| Formula | Case | Theory | Remark | Result |
|---|---|---|---|---|
| gaseous GaHBr2 | name: dibromohydridogallium | ωB97M-V//ωB97X-D3(BJ) | - | Br 4p share of the orbital emptied by vertical ionization 99 %; root-mean-square radius of the orbital emptied by vertical ionization 2.3 Å |
| gaseous InBr3(CO) | name: tribromo(carbonyl)indium | ωB97M-V//ωB97X-D3(BJ) | - | Br 4p share of the orbital emptied by vertical ionization 99 %; root-mean-square radius of the orbital emptied by vertical ionization 1.9 Å |
| gaseous SiFBr | name: bromofluorosilylene | ωB97M-V//ωB97X-D3(BJ) | - | Br 4p share of the orbital emptied by vertical ionization 36 %; Si 3s share of the orbital emptied by vertical ionization 34 %; Si 3p share of the orbital emptied by vertical ionization 21 %; F 2p share of the orbital emptied by vertical ionization 6 %; root-mean-square radius of the orbital emptied by vertical ionization 1.9 Å |
| gaseous GeBr3 | name: tribromogermyl radical | ωB97M-V//ωB97X-D3(BJ) | - | Br 4p share of the orbital emptied by vertical ionization 52 %; Ge 4p share of the orbital emptied by vertical ionization 24 %; Ge 4s share of the orbital emptied by vertical ionization 21 %; root-mean-square radius of the orbital emptied by vertical ionization 2.2 Å |
| gaseous BBr3(SMe2) | name: tribromo(dimethyl sulfide)boron | ωB97M-V//ωB97X-D3(BJ) | - | Br 4p share of the orbital emptied by vertical ionization 100 %; root-mean-square radius of the orbital emptied by vertical ionization 2.3 Å |
| gaseous SnMeBr3 | name: tribromo(methyl)tin | ωB97M-V//ωB97X-D3(BJ) | - | Br 4p share of the orbital emptied by vertical ionization 69 %; C 2p share of the orbital emptied by vertical ionization 25 %; root-mean-square radius of the orbital emptied by vertical ionization 2.5 Å |
| gaseous NBr | name: nitrogen monobromide | ωB97M-V//ωB97X-D3(BJ) | spin-contaminated | Br 4p share of the orbital emptied by vertical ionization 53 %; N 2p share of the orbital emptied by vertical ionization 46 %; root-mean-square radius of the orbital emptied by vertical ionization 1.4 Å |
| gaseous AsFBr2 | name: dibromofluoroarsine | ωB97M-V//ωB97X-D3(BJ) | - | Br 4p share of the orbital emptied by vertical ionization 64 %; As 4p share of the orbital emptied by vertical ionization 18 %; As 4s share of the orbital emptied by vertical ionization 12 %; F 2p share of the orbital emptied by vertical ionization 5 %; root-mean-square radius of the orbital emptied by vertical ionization 2.1 Å |